Computed values

r2SCAN+rVV10 gives PbSc2RuO6 (R3) a D(E) averaged from about 0.2 eV below to about 0.2 eV above E_F of 0.147 states/eV per atom, a near-E_F spin polarization of -100 % and a maximum site-projected spin moment of 1.268 Bohr magnetons.

DFT-PBEsol predicts that LiZrPdGa (F-43m) has an electron effective mass m* of 1.17 m_e.

HSEsol predicts that Na2GeN2 (I4/mmm, tetragonal) has a lowest zone-centre optic mode frequency (negative when imaginary) of 96.70 cm⁻¹.

DFT-PBEsol gives ZrAl2Si (I4/mmm, tetragonal) a D(E) averaged from about 0.2 eV below to about 0.2 eV above E_F of 0.426 states/eV per atom, a mean Fermi velocity ⟨v_F⟩ of 5.092 10⁵ m/s, a Voigt–Reuss–Hill shear modulus of 81.16 GPa, a Young's modulus (Voigt–Reuss–Hill average) of 198.2 GPa, a C11 of 217.2 GPa and a C12 of 117.0 GPa.

r2SCAN-L gives Sc3Ni2Zn (P4/mmm, tetragonal) (under biaxial strain of +1.2% in the (100) plane) a cell volume per atom of 16.8 Å³ per atom.

PET-MAD-S 1.6+D3(BJ) (machine-learned potential) gives YGaF6 (Fm-3m, cubic) (remark: without LO-TO splitting) a highest-frequency Γ mode without LO–TO splitting of 648 cm⁻¹.

hybrid DFT (HSE06) gives BaSr5SPo3Te2 (Cm, monoclinic) an E_form of -1.88 eV atom⁻¹.

DD-r2SCANH gives BaSrCu2S2F2 (P4mm, tetragonal) a theoretical E_gap of 3.48 eV.

PBEsol+D3(BJ) predicts that Ba2LuO3Br (P4/nmm, tetragonal) has a theoretical smallest valence-to-conduction band gap at the same k-point of 3.444 eV.

PET-OMat-S (machine-learned potential) predicts that Co3Ni5 (P2/m) has a Voigt–Reuss–Hill shear modulus of 97.42 GPa, a Young's modulus (Voigt–Reuss–Hill average) of 249.3 GPa, a ν_H of 0.280, an aggregate compressional wave velocity V_P of 5.934 km/s, a transverse acoustic velocity v_T in polycrystalline form of 3.281 km/s and a Debye temperature from elastic constants of 492.6 K.

r2SCAN+rVV10+SOC gives CrGa2S4 (P-3m1, trigonal) (under biaxial strain of -1.5% in the (0001) plane) a D(E) averaged from about 0.2 eV below to about 0.2 eV above E_F of 0.501 states/eV per atom, a maximum site-projected spin moment of 3.606 Bohr magnetons and a maximum absolute local orbital moment of 0.017 Bohr magnetons.

DFT-PBEsol predicts that AgInSiS4 (I-4, tetragonal) has an E_form of -0.55 eV atom⁻¹.

DFT (LDA) gives Ta2NbIr (Fm-3m, cubic) a cell volume per atom of 16.0 Å³ per atom.

DFT (r2SCAN) predicts that MgCdSe2 (Pmc21) has a relative total energy (P-4m2 phase taken as zero) of -2.35 meV per atom.

hybrid DFT (HSE06) predicts that TaGe (Fm-3m, cubic) (remark: without LO-TO splitting) has a highest-frequency Γ mode without LO–TO splitting of 246 cm⁻¹.

r2SCAN+SOC gives RhTeS2 (C2/m, monoclinic) (under biaxial strain of +1.6% in the (001) plane) a cell volume per atom of 21.8 Å³ per atom.

PET-OMAD-S (machine-learned potential) predicts that Pb3Ge4 (R-3m, rhombohedral) (remark: without LO-TO splitting) has a highest-frequency Γ mode without LO–TO splitting of 238 cm⁻¹.

hybrid DFT (HSE06) predicts that Cu2SnSiO6 (Pmm2) (+0.75% shear strain between [100] and [010]) (remark: not the ground state) has a lowest zone-centre optic mode frequency (negative when imaginary) of 22.60 cm⁻¹.

optB86b-vdW predicts that CoPtGe (F-43m, cubic) has a lowest zone-centre optic mode frequency (negative when imaginary) of 196.4 cm⁻¹.

DFT (r2SCAN) gives BaSrH3Br (C2/m, monoclinic) a direction-averaged optical dielectric constant of 3.939 and a direction-averaged n(0) of 1.985.

PET-OMAD-S (machine-learned potential) gives YAlN2 (P3m1, trigonal) a C44 of 14.22 GPa, a ν_H of 0.400, an aggregate compressional wave velocity V_P of 6.174 km/s, a transverse acoustic velocity v_T in polycrystalline form of 2.525 km/s and a Debye temperature from elastic constants of 352.2 K.

BEEF-vdW predicts that WTaTiC3 (P-6, hexagonal) has an E_form of -0.14 eV atom⁻¹.

r2SCAN+rVV10 predicts that CoCN2 (P63/mmc, hexagonal) (under biaxial strain of -1% in the (0001) plane) has a cell volume per atom of 8.6 Å³ per atom.

DFT (LDA) gives CoIr7 (Fm-3m, cubic) a net spin moment of 0.00 μ_B/atom.